Calculated properties

Formula & Space group & Case & Method & Result \\
\hline
NdHfAl2 & R-3m & - & r2SCAN meta-GGA & mass density 7.16 g cm⁻³; signed distance to the hull of all other phases (positive above) 37 meV atom⁻¹; density of states at the Fermi energy 0.51 per eV per atom \\
HgCuPu & #74 & - & r2SCAN meta-GGA & site magnetic moment (max.) 5.15 Bohr magnetons; μ$_{0M}$ 0.00 T; magnitude of the spin polarization at the Fermi level 0.00 %; energy of the lowest non-ferromagnetic order relative to the ferromagnetic state -17 meV per magnetic atom \\
IrMgNaH$_6$ & #216 & - & HSE06 hybrid DFT & calculated E$_{gap}$ 4.68 eV \\
Ac2NiCrO6 & C2/m & - & r2SCAN+U fit to orders & magnon band width W$_{mag}$ (fit to spin configurations) 113 meV; Curie-Weiss temperature from energy mapping 197 K; T$_C$^MFA (total-energy mapping) 198 K; spin-wave stiffness D from energy mapping 85 meV Å² \\
V$_8$Fe$_{13}$Mg$_3$O$_{32}$ & #12 & - & r2SCAN meta-GGA & net magnetization 0.00 μB per atom \\
Pd$_3$Co$_2$ & #139 & - & r2SCAN meta-GGA & G 59 GPa; Young's modulus 161 GPa \\
Zr$_2$GeO$_2$ & #139 & - & r2SCAN meta-GGA & cell volume per atom 14.7 Å3/atom \\
TaGa$_2$O$_5$ & #9 & nonmagnetic calculation & r2SCAN meta-GGA & ΔH$_f$ -2.42 eV atom⁻¹ \\
MgBeSe$_2$O$_8$ & #81 & - & HSE06 hybrid DFT & calculated E$_{gap}$ 6.34 eV \\
Ti$_2$YCaO$_6$ & #7 & - & r2SCAN+U & net magnetization 0.10 μB per atom \\
Zn$_3$RhSb$_3$ & #6 & - & r2SCAN+rVV10 & cell volume per atom 20.9 Å3/atom \\
sodium manganese dioxide & #15 & - & r2SCAN meta-GGA & net magnetization 0.00 μB per atom \\
ZrTa4Mn5 & R-3m & (10-17) surface, no spin & r2SCAN meta-GGA & specific surface energy 3.26 J/m^2 \\
Pa$_2$BiS$_6$ & #2 & - & r2SCAN+rVV10 & calculated E$_{gap}$ 0.37 eV \\
AlInO$_3$ & #159 & nonmagnetic calculation & r2SCAN+U & cell volume per atom 10.6 Å3/atom \\
C$_{42}$H$_{22}$O$_2$N$_6$S$_8$ & #2 & - & HSE06+D3 & net magnetization 0.00 μB per atom \\